{"formula": "ScGe2", "sg": "Cmcm", "xc": "LDA", "magnetic moment [μ_B/atom]": 0.00}
{"formula": "Co₂Zn₃", "sg": "P4₁32", "xc": "r²SCAN", "magnetic moment [μ_B/atom]": 0.63}
{"formula": "Sc₃HfN₃", "sg": "Pm3̄m", "xc": "r²SCAN", "remark": "the magnetic order is undecided", "magnetic moment [μ_B/atom]": 0.07}
{"formula": "La₁₅Al₁₆O₄₈", "sg": "R32", "xc": "r²SCAN", "remark": "the magnetic order is undecided", "magnetic moment [μ_B/atom]": 0.03}
{"formula": "RbNbO₃ (rubidium niobate)", "sg": "P2/c", "xc": "r²SCAN", "magnetic moment [μ_B/atom]": 0.00}
{"formula": "WAs6O12", "sg": "R-3", "xc": "r²SCAN", "magnetic moment [μ_B/atom]": 0.00}
{"formula": "Ba₁₆CuHf₃O₂₄", "sg": "P1̄", "xc": "r2SCAN0", "remark": "the magnetic order is undecided", "magnetic moment [μ_B/atom]": 0.02}
{"formula": "Mg₂Ti₃Pt₂₃", "sg": "Pmmm", "xc": "r²SCAN", "magnetic moment [μ_B/atom]": 0.00}
{"formula": "TiO2", "sg": "Cmcm", "xc": "r2SCAN+U", "magnetic moment [μ_B/atom]": 0.00}
{"formula": "Cs₁₈Br₁₉", "sg": "P1̄", "xc": "r2SCAN+rVV10", "magnetic moment [μ_B/atom]": 0.00}
{"formula": "NH₄In₄I₅", "sg": "P4̄", "xc": "r2SCAN+rVV10", "magnetic moment [μ_B/atom]": 0.00}
{"formula": "CaYGaGeO₆", "sg": "I4₁/a", "xc": "r2SCAN+rVV10", "magnetic moment [μ_B/atom]": 0.00}
{"formula": "MgZnAl4O8", "sg": "R3m", "xc": "r²SCAN", "magnetic moment [μ_B/atom]": 0.00}
{"formula": "Ti₂PdAl₈", "sg": "P4/mmm", "xc": "r²SCAN", "magnetic moment [μ_B/atom]": 0.00}
{"formula": "MgZnSiO4", "sg": "R-3", "xc": "r²SCAN", "magnetic moment [μ_B/atom]": 0.00}
{"formula": "La₄Mg₃MnBi₄", "sg": "P4̄2m", "xc": "r2SCAN+rVV10", "remark": "the magnetic order is undecided", "magnetic moment [μ_B/atom]": 0.23}